{"compound": "Co₃Ir₄Ru", "space_group": "P4/mmm", "system": "(110) surface plane, slab thickness = 3.7 Å", "method": "vdW-DF-cx", "density of electronic states g(E) within roughly 0.2 eV on either side of the Fermi level [states/eV per atom]": 2.041, "spin polarization around the Fermi energy [%]": -16.48, "largest atomic spin magnetic moment [μ_B]": 1.588}
{"compound": "Bi₄U₃", "space_group": "I-43d", "system": "Sn at the Bi position, doped with 6.25% tin", "method": "DFT-PBEsol", "lattice constant a [Å]": 9.202, "mean dopant-site bond length (CN = 9) [Å]": 3.256, "ΔV/V (per-atom volumes) [%]": -0.451}
{"compound": "HfRhCuAl", "space_group": "F-43m", "system": "(110) surface, 8.8 Å film", "method": "DFT-r2SCAN", "work function Φ [eV]": 4.13}
{"compound": "Fe₅Cr₂", "space_group": "I4/mmm", "method": "PET-OMat-S (machine-learned potential)", "remark": "without LO-TO splitting", "highest optical phonon frequency at Γ [cm-1]": 299}
{"compound": "dinickel boride", "space_group": "I4/mcm", "system": "Ta at the Ni position, sublattice concentration 1/16", "method": "DFT-PBEsol", "density of electronic states g(E) within roughly 0.4 eV on either side of the Fermi level [states/eV per atom]": 0.535}
{"compound": "In4P3As", "space_group": "I212121", "system": "S substituting for As, 1 in 4", "method": "DFT (LDA)", "theoretical highest occupied to lowest unoccupied eigenvalue gap [eV]": 0.000}
{"compound": "yttrium monosulfide", "system": "(001) surface slab, around 11 angstroms thick, outermost yttrium swapped out for manganese", "method": "HSE12s", "largest atomic spin magnetic moment [μ_B]": 4.560}
{"compound": "PtCo₂Fe", "space_group": "P4/mmm", "system": "neutral Co antisite on the Pt site, 32-atom host supercell", "method": "DFT-r2SCAN", "average displacement of first-nearest-neighbor atoms away from the defect site [Å]": -0.055, "maximum atomic displacement in the host lattice [Å]": 0.060}